Calculated properties

r2SCAN predicts that the PmAu₅ (110) surface [F4̄3m] has an electron work function of 4.50 eV.